Computed values

Task: estimate the rev-vdW-DF2 result for a 3-layer stack of H-MoTe2 in AbA BcB AbA stacking (stacking written from the bottom layer up, anion sites capitalized, field-effect doping with two symmetric gates, 300 K electronic temperature, no relaxation upon doping) (remark: not checked against measurements).
Answer: fraction of carriers in layer 1 from the bottom at an electron density of 1×10¹³ cm⁻² 0.31, fraction of carriers in layer 2 from the bottom at an electron density of 1×10¹³ cm⁻² 0.38, fraction of carriers in layer 3 from the bottom at an electron density of 1×10¹³ cm⁻² 0.31, fraction of carriers in layer 1 from the bottom at an electron density of 3×10¹³ cm⁻² 0.33, fraction of carriers in layer 2 from the bottom at an electron density of 3×10¹³ cm⁻² 0.35 and fraction of carriers in layer 3 from the bottom at an electron density of 3×10¹³ cm⁻² 0.33

Task: estimate the r2SCAN + defect scattering theory result for Ge at the Pt position (Ge_Pt) in platinum silicide (PtSi) (Pnma) (remark: not checked against measurements; the crystal distorts easily, so it may depend on the cell).
Answer: average residual resistivity per at.% over crystal directions, dilute limit 49.6 μΩ cm per at.%

Q: What does B3LYP-D4/C-PCM with no outer waters give for [SiO(OH)3]⁻(aq) (singlet with a tetrahedral ligand arrangement)?
A: The Si–O(oxo) bond distance is 1.571 Å, the length of the shortest Si–OH bond is 1.670 Å and the d_max(Si–OH) is 1.680 Å.

Task: estimate the rev-vdW-DF2//r2SCAN+rVV10 result for a neutral Be atom on In's site in H-capped InP(001)-2×2 (dimers with one H each, 1.39 nm² simulation cell) (remark: r2SCAN+rVV10 missed its lab check; a carrier lies partly on the slab's underside; may include the trapping of the dopant's carrier).
Answer: segregation energy from the tenth atomic layer to the second atomic layer (negative if favourable) 0.22 eV, segregation energy from the tenth atomic layer to the fourth atomic layer (negative if favourable) -0.38 eV, segregation energy from the tenth atomic layer to the sixth atomic layer (negative if favourable) -0.06 eV and segregation energy from the tenth atomic layer to the eighth atomic layer (negative if favourable) -0.10 eV

Q: What does r2SCAN+rVV10 give for an orthorhombic (Pca2_1) Hf0.5Zr0.5O2(111) ferroelectric capacitor with Ru(0001) electrodes at zero bias (6 cation planes thick, ordered alloy, hcp Ru strained to fit the film, abrupt single-domain model, polarization counted from cubic fluorite, with 1/4 O added for each outermost cation at its top interface, polarized toward the top interface, at the interface that the polarization points away from) (remark: not checked against measurements)?
A: The interfacial Hf–Ru contact density (Hf in the film, Ru in the electrode) is 15.5 per nm², the shortest Hf(film)–Ru(electrode) distance is 3.01 Å and the avg. contact length, film Hf to electrode Ru is 3.43 Å.

Task: estimate the PBEsol + Landauer transport result for C interstitial at the asymmetric Σ23 (5 -14 3)/(-5 -13 6) grain boundary in bcc Mo (40.5° misorientation) (rank 8 among 82 sites, lowest MLIP energy first, solute density 0.66 nm⁻²) (remark: the same calculation in r2SCAN missed its lab check on pure metals' clean boundaries).
Answer: segregation-induced change in GB specific resistance 0.073 fΩ m², areal resistance 0.964 fΩ m², average probability that an electron coming from the (5 -14 3) grain is reflected 55.0 %, average probability that an electron coming from the (-5 -13 6) grain is reflected 54.5 % and Landauer conductance per unit cross-sectional area 0.5681 ×10¹⁵ S/m²

Task: estimate the r²SCAN result for zinc blende Al0.67Sc0.33N with Mg on 6.25% of the cation sites and compensating vacancies on 2.08% of the N sites (stress-free, one quasi-random Al29Sc16Mg3N47 cell) (remark: not checked against measurements).
Answer: cell length a 4.571 Å

Q: What does HSE06-D3(BJ)//r2SCAN+rVV10 give for the reaction N-H* + Si3H8 → N-SiH2(SiH3)* + SiH4 on a-Si3N4 slab terminated by NH2 (4.3 nm⁻²) and NH (4.3 nm⁻²) (1.16 nm² of surface per supercell) (remark: r2SCAN+rVV10 missed its lab check on barriers; its edge-sharing tetrahedra may be unusually reactive; one patch of a glass that a learned potential made; other bonds change too; the saddle may be that of another motion; the slab has a lower form)?
A: The transition-state energy relative to the adsorbed state is 1.18 eV and the TS energy relative to separated reactants is 0.38 eV.

Task: estimate the LAK on r2SCAN geometries result for a Zn atom (neighbours O at 1.88, 1.99 and 2.03 Å; H at 1.63 Å; nearest metal Zn at 2.65 Å; 1.63 Å from the defect) at an O vacancy holding one H (charge +1; as H on metal; the missing O was bonded to 4 Zn; nearest metals Zn at 1.7 Å, Zn at 2.1 Å, Zn at 2.7 Å, Zn at 2.7 Å and Ga at 3.2 Å) in amorphous Ga-Zn-O with Ga:Zn = 1:5 (remark: such values missed their lab check; a learned potential made the glass).
Answer: C_Q (e²qQ/h) of ⁶⁷Zn -17.4 MHz and quadrupolar asymmetry 0.09

Task: estimate the RPBE//r2SCAN+rVV10 result for a rearranged form of bare monoclinic HfO2(001), after adsorbing 0.9 HF per nm² (1.05 nm² cell).
Answer: change in vacuum level on surface modification, aligned to the potential in the slab interior 0.03 eV

Task: estimate the r²SCAN result for an O atom (bonded to 1 In, 1 Ga and 1 Zn at 1.85 to 2.06 Å) in low-density amorphous InGaZnO4 (4.75 g/cm³) (defect-free, melt-quenched sample 2) (remark: such values missed their lab check; a learned potential made the glass).
Answer: C_Q(¹⁷O) 4.37 MHz and quadrupolar asymmetry 0.65

Q: What does ωB97M-V//ωB97X-D3(BJ) give for the gas-phase DEA channel BCl2(NH3) + e⁻ → BCl(NH3)⁻ (as loosely bound fragments) + Cl (remark: not checked against measurements)?
A: The thermochemical threshold at 0 K is 4.35 eV.

Q: What does rev-vdW-DF2//r2SCAN+rVV10 give for the reaction O(surface) + 2 HCl(g) → 2 Cl(surface) + H2O(g) on Cl-substituted bixbyite Y2O3(111) (initially bare, 6.2 O nm⁻² replaced, 2 Cl for each) (periodic surface cell, 1.94 nm² in area) (remark: not checked against measurements; a rebuilt layer, which a real surface needn't reach)?
A: The average ΔE of reaction over the coverage range from zero to the present coverage is -1.99 eV and the mean differential reaction energy over the coverage step from 4.6 per nm² to this coverage is -0.68 eV.

Task: estimate the DD-RSH-CAM result for Ta on Y's site in YAG (Y3Al5O12) (Ia-3d) (remark: the carriers may be the host's own; a charge may not be stable).
Answer: lowest stable defect charge state -1 e

Q: What does scalar-relativistic Hartree-Fock give for the phosphorus–sulfur neutral-atom pair in isolation (lowest electronic state obtained, classical binary collision, repulsive part of the potential only, energy in the centre-of-mass frame) (remark: not checked against measurements)?
A: The σ_m at 100 eV is 3.18 Å², the σ_m at 300 eV is 1.70 Å², the σ_m at 1000 eV is 0.753 Å² and the σ_m at 3000 eV is 0.313 Å².

Task: estimate the rev-vdW-DF2 result for the band of the Si-O stretch of OH bonded to Hf and Si (mixed with the motion of the slab's own bonds; one mode per cell) at the reacting site before the step O-H* + (O)2HfCl2* → (O)3HfCl* + HCl (earlier: HfCl4 binds at O-H and loses Cl as HCl, then the grafted group loses Cl as HCl to another O-H) on amorphous SiO2 with 4.1 OH/nm² (computational cell 1.5 nm² in area) (remark: not checked against measurements; one small patch, and a learned potential made the glass).
Answer: per-cell infrared absorption intensity for light polarized normal to the surface 39 km/mol

Task: estimate the r²SCAN result for an O atom (bonded to 4 In; 2.60 Å from the defect) at an O vacancy holding one H (charge -1; as H on metal; the missing O was bonded to 4 In; nearest metals In at 1.9 Å, In at 2.0 Å, In at 2.3 Å, In at 2.3 Å and Ga at 3.5 Å) in amorphous In-Ga-Zn oxide (In:Ga:Zn = 3:1:2) (remark: such values missed their lab check; a learned potential made the glass; metals trap two of the electrons, and in HSE06 such forms are almost never as stable as charge +1; the sign means little, as η is near 1).
Answer: C_Q(¹⁷O) -1.84 MHz and quadrupolar asymmetry 0.96

Q: What does r2SCAN+rVV10 give for monoclinic P21/c HfO2 with 3.12% cation-site Sr doping and 1.56% of O sites vacant for charge compensation (-1% biaxial strain relative to the polar phase's (111) plane, lowest-energy orientation for this phase, one Hf31SrO63 SQS cell) (remark: not checked against measurements; the monoclinic phase is strongly distorted)?
A: The calculated bandgap (counting any defect levels) is 4.35 eV.

Q: What does HSE06 (relaxed in HSE06) give for self-trapped holes (a peroxide at charge +2) in amorphous In-Zn oxide (In:Zn = 1:2) (on atoms within a few Å of an O site at the top of the valence band, originally bonded to Zn at 1.99 Å, In at 2.12 Å, In at 2.41 Å, Zn at 2.49 Å, Fermi level at the conduction band minimum, against the perfect film) (remark: a learned potential made the glass; not checked against measurements, and a related check on crystals missed; one site in one model; includes a lasting rearrangement of the glass; a lower form of another sort isn't counted)?
A: The E_f (q = +1) is 1.76 eV.

Q: What does harmonic transition-state theory on rev-vdW-DF2 give for RuO3* → RuO2* + O* on Ru(0001) already carrying 3.9 × 10¹⁴ C adatoms/cm² (slab area 1.02 × 10⁻¹⁴ cm² per cell) (remark: this method missed its lab check on clean surfaces' barriers; the search may have missed a lower arrangement of the layer; any barrier to entering the layer is left out)?
A: The common logarithm of the reaction probability per surface collision from the gas phase at 300 °C, layer blocking not included is 0.0.

Task: estimate the DLPNO-CCSD(T)/CBS//B3LYP-D4 plus ωB97M-V/SMD solvation with no outer waters and a literature proton hydration energy result for the reaction of [Ti(OH)4(H2O)2] with HCO3⁻ and H⁺ in water to give [Ti(HCO3)(OH)3(H2O)2] and H2O (ligand, in any protonation state: carbonate) (remark: not checked against measurements, and ωB97M-V/SMD's mean absolute error on binding constants is 8.1 log units).
Answer: log K at 25 °C 11.1

Q: What does r2SCAN+rVV10 with HSE06 band edges + a hydrogenic model with r2SCAN's band mass give for the Ag interstitial (Ag_i) in zinc-blende indium arsenide (at the chemical-potential limit giving the lowest formation energy, Δμ(Ag) = 0 eV (elemental reference)) (remark: a lower state may be missing; not checked against measurements)?
A: The defect formation energy at the valence band maximum (q = 0) is 1.06 eV.

Task: estimate the r²SCAN result for diffusion of interstitial Ge in ordered Hf0.5Zr0.5O2 (Pc) (an ordered alloy, path: the lowest for long-range travel along one line, charge +4) (remark: a rival form or path lies close; not checked against measurements).
Answer: activation energy for migration under hydrostatic strain, volume change -1.5% 2.348 eV, activation energy for migration under hydrostatic strain, volume change +1.5% 2.484 eV, diffusion barrier at -2% equibiaxial strain in the (001) plane 2.223 eV, diffusion barrier at +2% equibiaxial strain in the (001) plane 2.686 eV, migration energy at -1% strain under uniaxial stress along [100] 2.369 eV and migration energy at +1% strain under uniaxial stress along [100] 2.481 eV

Task: estimate the r2SCAN ΔSCF on r2SCAN+rVV10 geometries result for a C atom (bonded to H, 2 C and Mg; one of 4 alike) of intact adsorbed MgCp2 on bare (10-10) face of AlN (surface concentration Γ = 1.08 nm⁻²) (remark: not checked against measurements; partly dissociated, with a bond stretched by over 18%).
Answer: chemical shift of the C 1s binding energy against C with H, 2 C and Mg neighbours in magnesocene vapour -0.11 eV, initial-state part of the C 1s shift (relative to C bonded to H, 2 C and Mg in gaseous MgCp2) 1.29 eV and final-state (screening) part of the C 1s shift (relative to C bonded to H, 2 C and Mg in gaseous MgCp2) -1.40 eV

Task: estimate the r²SCAN result for Cu on Al's site at the antiphase boundary on (110) in rhodium aluminide (RhAl) (Pm-3m) (1/2[1-11] shift, after a sideways translation away from the ideal geometry) (remark: not checked against measurements).
Answer: segregation energy at the site closest to the fault plane (negative = bound) 0.581 eV and E_seg at the most stable site near the fault, negative for binding 0.294 eV

Task: estimate the ωB97M-V/C-PCM//B3LYP-D4 result for the aqueous cleavage of the Si-O bond of SiF-O at a corner of the cube Si8O12, whose other corners bear H (a cluster model of SiO2) by water (in neat water with 3 additional explicit waters, associative route) (remark: this method missed its lab check).
Answer: free energy of the pre-reaction complex with respect to the isolated reactants at 25 °C 32.1 kJ mol⁻¹, free energy of the Si–O bond-forming transition state TS1 relative to the isolated reactants at 25 °C 54.9 kJ mol⁻¹, Gibbs energy change from the separated reactants to the first intermediate (adduct) at 25 °C 24.1 kJ mol⁻¹, ΔG(separated reactants → adduct Int2) at 25 °C 42.5 kJ mol⁻¹, ΔG(TS3, Si–O cleavage + H transfer) vs. separated reactants at 25 °C 67.8 kJ mol⁻¹ and Gibbs free energy change from the separated reactants to the product complex at 25 °C 20.8 kJ mol⁻¹

Q: What does r²SCAN give for GaN (space group P63mc) with 1.39% Ge occupancy of the Ga sites (6.1×10²⁰ Ge atoms per cm³) (periodic dopants in the neutral charge state, lattice vectors of the r2SCAN-relaxed undoped host, spin-orbit effects omitted) (remark: not checked against measurements)?
A: The Fermi level position with respect to the conduction band edge (E_F − E_c) is 0.964 eV.

Q: What does r2SCAN+rVV10 give for one Ti atom on free-standing monolayer 1H-MoSe2 with two Se vacancies, one in each face and as close as they can be (where it lands)?
A: The Ti Bader charge is 1.12 e, the μ_Ti (Hirshfeld) is 0.00 Bohr magnetons, the total spin magnetic moment is 0 Bohr magnetons and the closest Ti–Mo distance is 2.53 Å.

Q: What does r2SCAN+rVV10//rev-vdW-DF2 give for the RuSi(110) surface in the CsCl structure, terminated by Ru and Si together, with adsorbed F atoms (slab area 0.97 × 10⁻¹⁴ cm² per cell) (remark: not checked against measurements; the surface itself rearranges; may be too high, as it was run without spin)?
A: The ΔE_f per adsorbate at 12.3 nm^-2 vs. F2(g), mean is -3.49 eV.

Task: estimate the HISS result for regular Ga-O bond near the a-Al2O3/a-In3GaZn2O8 interface (0.4 Å into the amorphous Al2O3 from interface 1, total charge 0, reaction: Ga-O + H2O → Ga-OH + H-O) (remark: one path at one site in one model; the end is hardly a minimum; the products have a lower arrangement; not checked against measurements).
Answer: E_FS relative to neutral site + H2O(g) 0.70 eV

Task: estimate the scalar-relativistic r2SCAN result for the titanium–yttrium neutral-atom pair in isolation (state: lowest found, ratio: interaction energy / unscreened nuclear repulsion energy) (remark: not checked against measurements; r2SCAN's free Ti atom has a configuration that isn't the lowest in CCSD(T)).
Answer: ratio of the interatomic potential to the unscreened nuclear Coulomb repulsion at 0.9 Å 0.0141, ratio of the interatomic potential to the unscreened nuclear Coulomb repulsion at 1 Å 0.00995, ratio of the interatomic potential to the unscreened nuclear Coulomb repulsion at 1.1 Å 0.00696, ratio of the interatomic potential to the unscreened nuclear Coulomb repulsion at 1.2 Å 0.00487, ratio of the interatomic potential to the unscreened nuclear Coulomb repulsion at 1.3 Å 0.00336 and ratio of the interatomic potential to the unscreened nuclear Coulomb repulsion at 1.4 Å 0.00226

Task: estimate the RPBE on r2SCAN+rVV10 geometries result for a shorted capacitor of tetragonal (P4mm) KNbO3 (001) between TiC(001) electrodes (17 cation planes thick, ending in NbO2, rock-salt TiC strained to fit the film, abrupt single-domain model) (remark: the same calculation in HSE06 missed its lab check; the electrode is strained by up to 8.1%; sensitive to the k-mesh; carriers spilled into the film in r2SCAN+rVV10, so barriers and fields reflect a pinned band edge, not the interface).
Answer: n-type Schottky barrier with polarisation pointing away from the interface -0.13 eV, Schottky barrier for electrons Φ_Bn (P toward the contact) -0.45 eV, p-type Schottky barrier with polarisation pointing away from the interface 1.77 eV and p-type Schottky barrier with polarisation pointing towards the interface 2.09 eV